{"formula": "ZnSn2O3", "sg": "Pmmn", "case": "neutral O vacancy (next to 3 Sn and 1 Zn), 24-atom supercell, referenced to the pure elements", "xc": "DFT-HSE06", "remark": "doubtful: it includes the strain energy of another functional's geometry", "E_f [eV]": 3.53}
{"formula": "ordered In0.8Al0.2P0.6As0.4", "sg": "Cm", "case": "Si at the As position, substituted fraction x = 1/6", "xc": "DFT-HSE06", "remark": "doubtful: it includes the strain energy of another functional's geometry", "ΔE_sub [eV]": 2.30}
{"formula": "chalcopyrite silver aluminum disulfide", "case": "Rh at the Ag position, substituted fraction x = 1/10", "xc": "DFT-PBEsol", "total spin moment per cell [Bohr magnetons]": 2, "maximum spin magnetic moment on a single atom [Bohr magnetons]": 1.130}
{"formula": "Zr11Y", "sg": "P6/mmm", "case": "neutral Zr vacancy (next to 12 Zr), supercell of 36 atoms, under zirconium-rich conditions", "xc": "OFR2", "remark": "doubtful: it includes the strain energy of another functional's geometry", "E_f [eV]": 1.33}